Calculated properties

## ScZr$_5$Rh$_6$ (010) surface (Cmmm), 13.8 Å thick film
PBEsol results
work function Φ: 4.01 eV

## ScRu$_2$P$_2$ (I4/mmm)
PBEsol+DMFT results
largest lasting magnetic moment of any d shell in the paramagnetic regime: 0.046 μ_B
largest instantaneous d-shell magnetic moment: 1.427 μ_B

## V6Mo5Ir (Immm), neutral Ir-on-Mo antisite (site 2 of 3), 24-atom cell, from the pure elements
MACE-MPA-0 (machine-learned potential) results
ΔE$_f$: -0.92 eV

## Ba$_4$BiP (P4/mmm), neutral bismuth-on-barium antisite (Bi$_{Ba}$), 24-site supercell, all Δμ = 0 relative to the elemental phases
PBEsol results
ΔE$_f$: 0.29 eV